Crystal	Space group	Case	Functional	Result
cubic MnZrF6	Fm-3m	neutral H interstitial, 32-atom cell, from the pure elements	PBEsol	defect formation enthalpy ΔH$_f$ 2.3 eV
ordered Sn$_{0.1}$Ge$_{0.6}$Si$_{0.3}$	R3m	Ga-for-Ge substitution (GaGe) (site 3 of 6), 1 in every 18 substituted	r2SCAN	a 4.008 Å; c-axis lattice parameter 49.67 Å; doped-site bond distance d$_{avg}$, averaged over the 4 nearest neighbours 2.440 Å; relative change in mean atomic volume -0.183 %
Al3 As1 In2 P4 (100)	Imm2	t$_{film}$ = 8.0 Å	HSE06@PBE	IP 6.0 eV
Al13Os4	P-1	Fe substituting for Al (site 7 of 7), 1 in 26	SevenNet-l3i5 (machine-learned potential)	substitution energy 0.4 eV